DFT results

A Mg atom occupying a Be lattice site (Mg_Be) in bromellite (beryllium oxide) (charge -2) was studied in PBEsol (partly with r2SCAN force constants) + T-matrix (remark: not checked against measurements; the defect's scattering is probably a little low; a charged defect's resonance can depend on the cell's size), where its ν_res, lowest resonant scattering frequency of phonons, sharp or broad, from phase shifts equals 4.0 THz.

Within harmonic transition-state theory on rev-vdW-DF2, the reaction RuCl* → Ru* + Cl* on Ru/Si-terminated CsCl-type RuSi(110) precovered with 14.4 Si per nm² (0.97 nm² cell) (remark: this method missed its lab check on clean surfaces' barriers; an adsorbed state may be short-lived; the surface itself rearranges) is found to have a log₁₀ of the forward rate constant k_f (s⁻¹) at 200 °C of 11.9, a log₁₀ of the forward rate constant k_f (s⁻¹) at 300 °C of 12.0 and a log₁₀ of the forward rate constant k_f (s⁻¹) at 400 °C of 12.1.

Within HISS, the Ge-vacancy pair (Ge_Si–V_Si) in 4H-silicon carbide (on the hexagonal site of Si and the hexagonal site of Si, net spin 3 μB at charge -1 and 2 μB at charge -2, in a metastable form at charge -2) (remark: the spin is unsure; the pair isn't bound at some charges; such values missed their lab check) is found to have a reorganisation energy λ for q = -1, starting at the q = -2 equilibrium geometry of 0.42 eV, a Huang–Rhys factor in charge state -1, starting from the geometry of charge state -2 of 6.5, a ħΩ (charge -1, -1/-2 configuration coordinate) of 58 meV, a reorganisation energy λ for q = -2, starting at the q = -1 equilibrium geometry of 0.45 eV, a Huang–Rhys factor in charge state -2, starting from the geometry of charge state -1 of 6.3 and a ħΩ (charge -2, -1/-2 configuration coordinate) of 64 meV.

Within ωB97X-D3(BJ), the transition state for the gas-phase abstraction reaction Al(CH3)2Cl + O → Al(CH2)(CH3)Cl + OH (triplet path) is found to have an imaginary-mode wavenumber (magnitude) of 1592 cm⁻¹, a r_Al–O (extra reactant–reactant bond) of 1.76 angstrom, a Mayer bond order of the extra aluminum–oxygen bond connecting the two reactant fragments of 1.03, a r_C–O (extra reactant–reactant bond) of 2.37 angstrom, a Mayer bond order of the extra carbon–oxygen bond connecting the two reactant fragments of 0.13 and a Hirshfeld fragment charge (first reactant) of 0.33 e.

Within GGA-PBEsol, Ta diffusion along the symmetrical [1-10] tilt boundary (Σ = 3, (112) boundary plane) in body-centred cubic Mo (remark: the same calculation in r2SCAN missed its lab check) is found to have an E_a along [1-10], with any defect formation energy included of 4.01 eV, an E_a along [11-1], with any defect formation energy included of 3.87 eV, a change in diffusion activation energy from bulk to boundary (direction of lowest activation energy) of -0.42 eV and a Q_gb,min − Q_bulk + E_seg of -0.38 eV.

Within r²SCAN, a Li atom occupying a Ga lattice site (Li_Ga) in gallium nitride (GaN) (neutral, 2 unpaired electrons) (remark: sensitive to a small gap between the defect's levels) is found to have an on-site spring constant k_min of lithium in the most compliant direction of 2.7 eV/Å², a Li self-force constant in the principal direction of intermediate stiffness of 3.1 eV/Å² and a Li self-force constant along the stiffest principal axis of 4.5 eV/Å².

a bilayer of α-In2Se3-type Al2Te3 (fourfold side up) on α-In2Se3-type Al2Te3 (fourfold side down) in AbBcA BcAaB stacking (sites lettered from the bottom, anions in capitals) was studied in HSE06 on r2SCAN+rVV10 geometries (remark: not checked against measurements), where its valence band maximum at 0.30 of the way from Γ to M relative to the upper vacuum level equals -4.564 eV, its projected weight of the highest-energy valence band state on layer 1 from the bottom equals 50 %, its projected weight of the highest-energy valence band state on layer 2 from the bottom equals 50 %, its E_CBM − E_vac(top) at 0.87 of the way from Γ to M equals -3.200 eV, its proportion of the conduction-band-edge state localised in layer 1 from the bottom equals 50 % and its proportion of the conduction-band-edge state localised in layer 2 from the bottom equals 50 %.

The etch step (*O)3SiF + PF5(g) → (*O)2SiF2 + *OPF4 (PF5 breaking the Si-O back bond) on amorphous SiO2 with 4.1 OH per nm² (at the Si that starts bonded to F at 1.58, O at 1.60, O at 1.61 and O at 1.63 Å, whose 1.60 Å bond breaks, 1.45 nm² cell) was studied in r2SCAN+rVV10 (remark: one patch of a glass that a learned potential made; one site of one small amorphous model; the reference surface relaxed to a lower form; the surface is metastable, as it has a lower form), where its highest occupied level of the slab relative to the vacuum level before reaction equals -8.31 eV, its position of the slab's lowest empty level prior to reaction, with the vacuum level set to zero equals -2.08 eV and its change in outward dipole moment per cell from the initial surface to the transition state equals -0.09 e Å.